Simulation summary

GGA-PBEsol gives Sr3Rh4 [Immm] a ρ of 6.45 g/cm³, an energy above the convex hull of competing phases of 146 meV/atom and a density of states at the Fermi energy of 0.96 per eV per atom. r2SCAN+rVV10 gives Mg2CdTeSe2 [Cmc21, No. 36] a ρ of 4.29 g/cm³, an energy above the convex hull of competing phases of 55 meV/atom and a cohesive energy E_c of 3.23 eV per atom. r2SCAN meta-GGA gives ZnAl3 [Pm-3m] a ρ of 3.87 g/cm³, an energy above the convex hull of competing phases of 41 meV/atom, a cohesive energy E_c of 3.02 eV per atom and a density of states at the Fermi energy of 0.35 per eV per atom. r2SCAN+U gives Ni31MnO32 [P2/m, No. 10] a ρ of 6.73 g/cm³ and an energy above the convex hull of competing phases of 2 meV/atom. r2SCAN+rVV10 predicts that ordered W0.6Mo0.4O3 [Pnma, No. 62] has a ρ of 6.28 g/cm³, an energy above the convex hull of competing phases of 4 meV/atom and a cohesive energy E_c of 6.23 eV per atom. r2SCAN meta-GGA gives Y7ThN8 [P4/mmm, No. 123] a ρ of 6.67 g/cm³, an energy above the convex hull of competing phases of 3 meV/atom, a cohesive energy E_c of 6.51 eV per atom and a density of states at the Fermi energy of 0.12 per eV per atom. r2SCAN meta-GGA predicts that Cs2NiW3O12 [R32, No. 155] has a ρ of 6.84 g/cm³, an energy above the convex hull of competing phases of 50 meV/atom and a cohesive energy E_c of 5.66 eV per atom. r2SCAN+rVV10 predicts that Mg2Cd3TeSe4 [I-4m2, No. 119] has a ρ of 4.78 g/cm³, an energy above the convex hull of competing phases of 60 meV/atom and a cohesive energy E_c of 3.02 eV per atom. r2SCAN+U gives Ga5Cr7O17 [Cmcm] a ρ of 4.72 g/cm³ and an energy above the convex hull of competing phases of 61 meV/atom. r2SCAN+rVV10 predicts that Tl3CdICl4 [C2/m] has a ρ of 5.89 g/cm³, an energy above the convex hull of competing phases of 53 meV/atom and a cohesive energy E_c of 2.82 eV per atom. r2SCAN meta-GGA gives Ta3Co2PtAu [Cmmm] a ρ of 16.01 g/cm³, an energy above the convex hull of competing phases of 56 meV/atom, a cohesive energy E_c of 6.32 eV per atom and a density of states at the Fermi energy of 0.50 per eV per atom. When SrSnO3 (perovskite, Pnma) is measured, the density is 6.434 g/cm³ (from unit-cell volume). r2SCAN meta-GGA gives tetragonal SrSnO3 [I4/mcm] a ρ of 6.38 g/cm³, an energy above the convex hull of competing phases of 7 meV/atom and a cohesive energy E_c of 5.19 eV per atom. Experiment gives WO3 (P21/c) a density of 7.16 g/cm³ and a cohesive energy of 2439.8 kJ/mol (enthalpy of atomisation at 298.15 K). r2SCAN meta-GGA predicts that WO3 [R3c, No. 161] has a ρ of 7.14 g/cm³, an energy above the convex hull of competing phases of 10 meV/atom and a cohesive energy E_c of 6.43 eV per atom. r2SCAN meta-GGA gives Sr2Ca3Si2N6 [C2/c, No. 15] a ρ of 3.68 g/cm³, an energy above the convex hull of competing phases of -8 meV/atom and a cohesive energy E_c of 5.00 eV per atom. r2SCAN meta-GGA gives Ti4WC4 [I4/m, No. 87] a ρ of 7.00 g/cm³, an energy above the convex hull of competing phases of 74 meV/atom, a cohesive energy E_c of 7.15 eV per atom and a density of states at the Fermi energy of 0.38 per eV per atom. In the lab, YPO4 (xenotime, I41/amd) shows a density of 4.25 g/cm³. r2SCAN+rVV10 gives YPO4 [P21/c, No. 14] a ρ of 4.53 g/cm³, an energy above the convex hull of competing phases of 30 meV/atom and a cohesive energy E_c of 6.52 eV per atom. r2SCAN meta-GGA predicts that SrNiO2 [Pnma] has a ρ of 5.02 g/cm³, an energy above the convex hull of competing phases of 7 meV/atom and a cohesive energy E_c of 5.12 eV per atom. HSEsol gives Rb8WMo8Sb6TeO48 [C2, No. 5] a ρ of 5.03 g/cm³. r2SCAN meta-GGA gives ScTaB3 [Cmcm, No. 63] (nonmagnetic calculation) a ρ of 8.24 g/cm³, a cohesive energy E_c of 6.97 eV per atom and a density of states at the Fermi energy of 0.269 per eV per atom. r2SCAN meta-GGA predicts that RhTc2O6 [P-31m, No. 162] has a ρ of 7.08 g/cm³, a cohesive energy E_c of 5.30 eV per atom and a density of states at the Fermi energy of 0.408 per eV per atom. r2SCAN meta-GGA predicts that K2Si2H7 [R3, No. 146] has a ρ of 1.30 g/cm³, an energy above the convex hull of competing phases of 59 meV/atom and a cohesive energy E_c of 2.64 eV per atom. r2SCAN+rVV10 predicts that Ba6BiAl(BO3)6 [P-3m1] has a ρ of 5.52 g/cm³, an energy above the convex hull of competing phases of 53 meV/atom and a cohesive energy E_c of 6.30 eV per atom. r2SCAN+rVV10 predicts that Nb2Se [P4/ncc, No. 130] has a ρ of 7.38 g/cm³, an energy above the convex hull of competing phases of 23 meV/atom, a cohesive energy E_c of 6.03 eV per atom and a density of states at the Fermi energy of 0.71 per eV per atom. r2SCAN meta-GGA predicts that Ba2Sr2Be2(CN2)3N2 [P4/mbm, No. 127] has a ρ of 4.23 g/cm³, an energy above the convex hull of competing phases of 29 meV/atom and a cohesive energy E_c of 5.50 eV per atom.